We ran MACE-MPA-0 (machine-learned potential) on Fe2P2O7 (space group C2/m, no. 12) (-0.5% strain applied along the [010] axis) (remark: doubtful: it relaxed to a cell whose proportions differ from the given one's by over 8%) and found that its energy relative to the unstrained cell is 0.096 meV/atom and its uniaxial stress, positive in tension is -0.509 GPa.